Q: What does r²SCAN give for Al7 As1 O48 Ta16 (space group Fmmm, No. 69)?
A: The magnetic moment is 0.00 μB/atom.

Q: What does r2SCAN+rVV10 give for In1 Zr8 (space group I4/mmm, No. 139)?
A: The bulk modulus is 96 GPa.